Computed values

DFT-r2SCAN predicts that Na3Ca3AlP4 in P63mc has a refractive indices for light polarised (across c) of 2.488 and a refractive indices for light polarised (along c) of 2.581.
DFT-r2SCAN gives ZnGe(SO4)3 in R3c a refractive indices for light polarised (across c) of 1.629 and a refractive indices for light polarised (along c) of 1.643.
DFT-r2SCAN predicts that α-Pb3V2O8 in C2 has a refractive indices for light polarised (along b) of 2.170, a refractive indices for light polarised (at θ = 16° from z and φ = 180° from x) of 2.197 and a refractive indices for light polarised (at θ = 74° from z and φ = 0° from x) of 2.337.
DFT-r2SCAN gives Mg5TeSe4 in I-4m2 a refractive indices for light polarised (across c) of 2.103 and a refractive indices for light polarised (along c) of 2.104.
DFT-r2SCAN predicts that MgBe2Te3 in Cc has a refractive indices for light polarised (at θ = 37° from z and φ = 180° from x) of 2.501, a refractive indices for light polarised (along b) of 2.507 and a refractive indices for light polarised (at θ = 53° from z and φ = 0° from x) of 2.511.
DFT-r2SCAN predicts that SiPN3 in P2_1 has a refractive indices for light polarised (at θ = 89° from z and φ = 180° from x) of 1.929, a refractive indices for light polarised (along b) of 1.973 and a refractive indices for light polarised (at θ = 1° from z and φ = 0° from x) of 2.048.
DFT-r2SCAN gives SbP3O9 in C222_1 a refractive indices for light polarised (along a) of 1.714, a refractive indices for light polarised (along b) of 1.738 and a refractive indices for light polarised (along c) of 1.741.
DFT-r2SCAN gives ZnTi(SO4)3 in R3c a refractive indices for light polarised (across c) of 1.769 and a refractive indices for light polarised (along c) of 1.795.
r2SCAN and r2SCAN+rVV10 gives Mg4Se3S in Pmn21 a refractive indices for light polarised (along a) of 2.024, a refractive indices for light polarised (along b) of 2.023 and a refractive indices for light polarised (along c) of 2.048.
r2SCAN and r2SCAN+rVV10 predicts that CdInPSe in R3m has a refractive indices for light polarised (across c) of 2.866 and a refractive indices for light polarised (along c) of 2.842.
DFT-r2SCAN gives orthorhombic MgSiN2 in Pna2_1 a refractive indices for light polarised (along a) of 2.020, a refractive indices for light polarised (along b) of 2.004 and a refractive indices for light polarised (along c) of 2.033.
r2SCAN and r2SCAN+rVV10 gives Ba2MgBiSb in Cmc2_1 a refractive indices for light polarised (along a) of 3.116, a refractive indices for light polarised (along b) of 3.013 and a refractive indices for light polarised (along c) of 3.051.